monoclinic iron titanium sulfide (FeTi4S8) (C2/m, No. 12) / r2SCAN / theoretical energy band gap: 0.00 eV
rhombohedral chromium zirconium sulfide (CrZr3S6) (R-3, No. 148) / r2SCAN / maximum local magnetic moment: 3.39 Bohr magnetons / Js: 0.00 T / absolute spin polarisation at the Fermi level: 0.00 % / magnetic energy difference ΔE = E_other − EFM (lowest-energy other order): -63 meV per magnetic atom
orthorhombic intermetallic Co13Pt3 (Amm2, No. 38) / r2SCAN / maximum local magnetic moment: 2.01 Bohr magnetons / Js: 1.56 T / absolute spin polarisation at the Fermi level: 64 % / magnetic energy difference ΔE = E_other − EFM (lowest-energy other order): 68.8 meV per magnetic atom
triclinic magnesium chloride (MgCl6) (P-1, No. 2) / r2SCAN / ion-clamped dielectric constant (r²SCAN): 3.26
Rb2SiS3 (C2/m) / diffusion Monte Carlo on cohesion (with LDA's fixed nodes) / atomisation energy per atom calculated with diffusion QMC: 3.86 eV per atom
cubic intermetallic Mn2Al3 (P4132, No. 213) / r2SCAN / shear elastic modulus: 62 GPa / elastic modulus (E): 149 GPa
hexagonal titanium iron silicide (Ti2Fe3Si) (P63/mmc, No. 194) / r2SCAN / B0: 162 GPa
rhombohedral cerium thorium nitride (CeThN2) (R-3m, No. 166) / r2SCAN / shear elastic modulus: 84 GPa / elastic modulus (E): 210 GPa
cubic PtAsP (P213, No. 198) / r2SCAN / total magnetic moment per atom: 0.00 Bohr magnetons per atom
Na2O2 (Immm) / AFQMC on cohesion (with the RPA's size correction) / AFQMC cohesive energy: 3.17 eV per atom / fraction of the cohesive energy due to electron correlation: 52.5 %
orthorhombic Ti3CN2 (Immm, No. 71) / r2SCAN / total magnetic moment per atom: 0.00 Bohr magnetons per atom
rhombohedral barium nickel oxide (Ba6Ni5O15) (R32, No. 155) / r2SCAN+U (remark: the magnetic order is undecided) / maximum local magnetic moment: 1.69 Bohr magnetons / Js: 0.06 T / magnetic energy difference ΔE = E_other − EFM (lowest-energy other order): 0.0 meV per magnetic atom
monoclinic tantalum chromium boride (Ta2Cr3B4) (C2/m, No. 12) / r2SCAN / B0: 247 GPa
MgMn6Sn6 (P6/mmm) / r2SCAN / B0: 63 GPa
monoclinic RaMo2TeO9 (P21, No. 4) / r2SCAN / ρ: 6.06 g/cc / decomposition energy (negative if stable): -6 meV/atom / cohesive energy: 5.25 eV per atom
cubic calcium zirconium selenide (Ca6ZrSe8) (Fm-3m, No. 225) / r2SCAN+rVV10 / ρ: 3.98 g/cc / decomposition energy (negative if stable): 12 meV/atom / cohesive energy: 4.90 eV per atom